Computed values

| crystal | case | method | remark | quadrupole coupling C_Q of ¹⁷O [MHz] |
|---|---|---|---|---|
| InGaZnO$_4$ with an amorphous structure | O atom (bonded to 1 In, 1 Ga and 1 Zn at 1.86 to 2.16 Å), no defects, quench #7 | r²SCAN with semicore states | such values missed their lab check; a learned potential made the glass; the sign means little, as η is near 1 | -4.29 |